| crystal | system | theory | remark | shortest pseudocubic lattice parameter [Å] | pseudocubic lattice parameter b_pc, with a_pc ≤ b_pc ≤ c_pc [Å] | longest edge of the pseudocubic cell [Å] |
|---|---|---|---|---|---|---|
| tetragonal (P42/nmc) ZrO2:Al with Al at a cation-site fraction of 6.25% and compensating V_O at an O-site fraction of 1.56% | Zr30Al2O63 SQS supercell, one configuration, matched to the polar phase's (111) plane at -1% biaxial strain, own lowest-energy orientation | GGA-PBEsol | not checked against measurements | 5.049 | 5.056 | 5.192 |